Calculated properties

Formula; Symmetry; System; Theory; Result
AgHgKS2; C2/m; under biaxial strain of +3% in the (010) plane, other dimensions fixed; GW (G0W0@HSE06); calculated electronic band gap 1.49 eV
Ti4AlSnC2; P-6m2; -; LDA; cell volume per atom 13.7 Å^3/atom